Computed values

Within PBEsol+DMFT at 600 K, paramagnetic, Sr₁₀MnRu₄O₂₀ [I4/m, no. 87] (double counting: following, bands: pbesol, kelvin: 600) is found to have a computed energy gap of the paramagnetic state from dynamical mean-field theory of 0.0 eV, a largest dynamically screened local magnetic moment along a single axis in the paramagnetic phase (DMFT) of 3.78 Bohr magnetons and a largest single-axis instantaneous local moment from dynamical mean-field theory of 3.90 Bohr magnetons.